1. Pd6Cu2Ge (P-62m): r2SCAN density of states within about 0.2 eV of the Fermi level 0.421 states/eV per atom
2. TaMo3C2N2 (P-6m2), (11-20) surface, 4.3 Å film: optB88-vdW density of states within about 0.2 eV of the Fermi level 0.655 states/eV per atom
3. SrMg2Ir2, (100) film, about 11 Å thick (on the ordered crystal's own axes), with Co for the outermost Ir: PBEsol density of states within about 0.2 eV of the Fermi level 0.851 states/eV per atom, spin polarisation near the Fermi level -47.42 %, largest spin moment on one atom 1.477 μB
4. MgRuGa, slab cut parallel to the (100) plane, thickness ≈ 10 Å, indices referred to the ordered cell: HSE06 density of states within about 0.2 eV of the Fermi level 0.317 states/eV per atom
5. (10-10) LaRhGa surface (P-62m), 12.3-Å-thick slab: r2SCAN+SOC density of states within about 0.2 eV of the Fermi level 0.719 states/eV per atom
6. MoAl, slab cut parallel to the (100) plane, ca. 8 Å thick, outermost aluminum exchanged for silicon: v2-sregTM density of states within about 0.2 eV of the Fermi level 0.750 states/eV per atom
7. Li2PtAl (F-43m), (110) surface, 8.5 Å film: HSE06 density of states within about 0.2 eV of the Fermi level 0.304 states/eV per atom
8. (110) MgSc5Ir4 surface (P4/mmm), 4.4-Å-thick slab: PBEsol (remark: doubtful) density of states within about 0.2 eV of the Fermi level 0.679 states/eV per atom
9. (100) YFe2Ge2 surface (I4/mmm), 5.9-Å-thick slab: HSE06 density of states within about 0.2 eV of the Fermi level 0.301 states/eV per atom, spin polarisation near the Fermi level 47.01 %, largest spin moment on one atom 2.885 μB
10. NbMn4P2 (P42/mnm), (100) surface, 6.7 Å film: r2SCAN density of states within about 0.2 eV of the Fermi level 0.485 states/eV per atom, spin polarisation near the Fermi level -19.31 %, largest spin moment on one atom 4.182 μB
11. Co, slab cut parallel to the (0001) plane, approximately 15 Å thick: PBEsol density of states within about 0.2 eV of the Fermi level 1.022 states/eV per atom, spin polarisation near the Fermi level -69.95 %, largest spin moment on one atom 1.912 μB
12. HfNbCSn, (10-10) film, about 8 Å thick: optB86b-vdW density of states within about 0.2 eV of the Fermi level 0.722 states/eV per atom
13. (010) Y6As5Bi surface (C2/m), 18.6-Å-thick slab: HSE06 density of states within about 0.2 eV of the Fermi level 0.093 states/eV per atom
14. Cu4Si (I4/m): PBEsol density of states within about 0.2 eV of the Fermi level 0.266 states/eV per atom
15. Sc3RuPd2 (P4/mmm): r2SCAN density of states within about 0.2 eV of the Fermi level 0.515 states/eV per atom
16. (100) V2Pd5 surface (C2/c), 12.1-Å-thick slab: HISS density of states within about 0.2 eV of the Fermi level 0.218 states/eV per atom, spin polarisation near the Fermi level 12.58 %, largest spin moment on one atom 2.464 μB